First-principles data

We ran r2SCAN on HSE06 geometries on Au on Ga's site in wurtzite GaN (space group P63mc) (charge +1, spin 3/2, about C3v symmetry, nucleus: Ga with 4 N at 1.94 to 1.95 Å, 5.52 Å from the atom with the most spin, mean of 3 alike) (remark: the isotropic part lacks core polarization; in a test radical the isotropic part was over 25% off the all-electron value) and found that its isotropic ⁶⁹Ga hyperfine coupling a is -3.28 MHz and its axial ⁶⁹Ga hyperfine coupling b (A∥ = a + 2b) is 0.16 MHz.

We ran PBEsol on HSE06 geometries on a Na dopant on a Ga site (Na$_\text{Ga}$) in gallium arsenide (GaAs) (charge -1, spin 1/2, about C3v symmetry, nucleus: Ga with 4 As at 2.45 to 2.46 Å, 4.2 Å from the atom with the most spin, mean of 3 alike) (remark: the isotropic part lacks core polarization) and found that its isotropic ⁶⁹Ga hyperfine coupling a is -5.77 MHz and its axial ⁶⁹Ga hyperfine coupling b (A∥ = a + 2b) is -0.32 MHz.

We ran PBEsol on HSE06 geometries on C on O's site next to Fe on Ga's site in beta-Ga2O3 (space group C2/m) (charge +3, spin 2, on the Ga site with 6 O at a mean 2.00 Å and the O site with 3 Ga at a mean 1.87 Å, about Cs symmetry, nucleus: Ga with 3 O at 1.82 to 1.91 Å, 2.64 Å from the atom with the most spin, mean of 2 alike) (remark: the isotropic part lacks core polarization) and found that its isotropic ⁶⁹Ga hyperfine coupling a is 21.6 MHz and its axial ⁶⁹Ga hyperfine coupling b (A∥ = a + 2b) is 2.08 MHz.

We ran r2SCAN on HSE06 geometries on a Ga dopant on an Al site adjacent to an interstitial H atom (Ga$_\text{Al}$–H$_\text{i}$) in θ-alumina (space group No. 12) (charge 0, spin 1/2, on the Al site with 4 O at a mean 1.77 Å, about C1 symmetry, nucleus: Ga with 4 O at 1.83 to 1.89 Å and 1 H at 1.97 Å, part of the defect, 1.97 Å from the atom with the most spin) (remark: this charge is never the stable one; the isotropic part lacks core polarization; in a test radical the isotropic part was over 25% off the all-electron value) and found that its isotropic ⁶⁹Ga hyperfine coupling a is 39.1 MHz and its axial ⁶⁹Ga hyperfine coupling b (A∥ = a + 2b) is 20.3 MHz.

We ran r2SCAN on HSE06 geometries on a Mg dopant on a Ga site adjacent to a P-site vacancy (Mg$_\text{Ga}$–V$_\text{P}$) in gallium phosphide (GaP) (charge -3, spin 1/2, about Cs symmetry, nucleus: Ga with 3 P at 2.42 to 2.51 Å and 1 Mg at 2.95 Å, with the most spin, mean of 2 alike) (remark: the isotropic part lacks core polarization; in a test radical the isotropic part was over 25% off the all-electron value) and found that its isotropic ⁶⁹Ga hyperfine coupling a is 1799 MHz and its axial ⁶⁹Ga hyperfine coupling b (A∥ = a + 2b) is 32.4 MHz.

We ran r2SCAN on HSE06 geometries on a Ga dopant on a Mg site adjacent to a Ti dopant on a Mg site (Ga$_\text{Mg}$–Ti$_\text{Mg}$) in magnesium oxide (MgO) (charge -1, spin 1, about C2v symmetry, nucleus: Ga with 6 O at 2.18 to 2.43 Å, part of the defect, 2.74 Å from the atom with the most spin) (remark: the isotropic part lacks core polarization; in a test radical the isotropic part was over 25% off the all-electron value) and found that its isotropic ⁶⁹Ga hyperfine coupling a is -475 MHz and its axial ⁶⁹Ga hyperfine coupling b (A∥ = a + 2b) is 2.37 MHz.